Calculated properties

We ran GGA-PBEsol on a neutral interstitial Li atom in magnesium orthogermanate (Mg2GeO4) (space group P-3m1) (supercell size: 28 atoms, reference: pure elements) (remark: doubtful: it includes the strain energy of another functional's geometry) and found that its formation energy is -0.01 eV. We ran GGA-PBE on a neutral Al-on-In antisite (site 1 of 2) in In2GaAlN4 (space group I-4) (32-atom cell, from the pure elements) (remark: doubtful: it includes the strain energy of another functional's geometry) and found that its formation energy is -2.91 eV. We ran DFT-LDA on a neutral S vacancy (site 4 of 4) in SiGe3S4Se4 (space group P1) (supercell size: 36 atoms, reference: pure elements) and found that its formation energy is 1.40 eV. We ran GGA-PBEsol on a neutral Te vacancy (site 3 of 3) in Mg2Zn4S3Te3 (space group P3m1) (36-atom cell, from the pure elements) and found that its formation energy is 2.92 eV. We ran r2SCAN+rVV10 on a neutral C interstitial in β-TiCl3 (space group P63/mcm) (24-atom cell, Ti-rich) (remark: doubtful: it includes the strain energy of another functional's geometry) and found that its formation energy is 3.68 eV. When a neutral Mo vacancy in MoPt2 (space group Immm) (27-atom cell, Pt-rich) is calculated with PET-OMat-S (machine-learned potential), the formation energy is 1.27 eV. When a neutral interstitial Cu atom in tin carbide (SnC) (space group P6_3mc) (32-atom simulation cell, C-rich chemical potentials) is calculated with PET-OMAD-S (machine-learned potential), the formation energy is 2.14 eV. When a neutral Ni vacancy in hexagonal nickel(II) telluride ((0001) biaxial strain ε = +0.5%, 32-atom cell, Te-rich limit) is calculated with GGA-PBEsol, the formation energy is -0.33 eV. We ran PET-OMat-S (machine-learned potential) on a neutral Si vacancy (site 1 of 2) in PtPdSi2 (space group P2_1/m) (supercell size: 32 atoms, reference: pure elements) and found that its formation energy is 0.96 eV. When a neutral K vacancy (5-fold site) in K4PtNiH4 (space group P4/mmm) (supercell size: 30 atoms, reference: pure elements) is calculated with GGA-PBE (remark: doubtful: it includes the strain energy of another functional's geometry), the formation energy is 0.70 eV. When a neutral Cd vacancy (next to 3 S and 1 Se) in CdZnSSe (space group P3m1) (supercell size: 32 atoms, reference: pure elements) is calculated with SCAN (remark: doubtful: it includes the strain energy of another functional's geometry), the formation energy is 4.01 eV. We ran AM05 on a neutral In vacancy (site 1 of 2) in In2Al5P7 (space group Cm) (supercell size: 42 atoms, reference: pure elements) (remark: doubtful: it includes the strain energy of another functional's geometry) and found that its formation energy is 4.02 eV.